| Crystal | Space group | System | Method | Remark | Result |
|---|---|---|---|---|---|
| monoclinic ZrO2 | P21/c | Ge on Zr's site next to Ge on Zr's site, charge -1, spin 1/2, about C1 symmetry | r²SCAN on HSE06 geometries | this charge is never the stable one | total spin population on the Ge atoms 0.47 electrons; total spin population on the O atoms 0.48 electrons; total spin population on the Zr atoms 0.04 electrons |
| rutile GeO2 | P4_2/mnm | Pd substitutional on Ge, defect charge -1, spin quantum number 1/2, local symmetry approx. C2h | HSE06 | - | total spin population on the Ge atoms 0.02 electrons; total spin population on the O atoms 0.31 electrons; total spin population on the Pd atoms 0.66 electrons |
| zinc-blende SiGe | F-43m | Y on Si's site, an ordered alloy, charge 0, spin 1/2, about Cs symmetry | DD-PBE0 on HSE06 geometries | sensitive to the k-mesh | total spin population on the Ge atoms 0.62 electrons; total spin population on the Si atoms 0.31 electrons; total spin population on the Y atoms 0.08 electrons |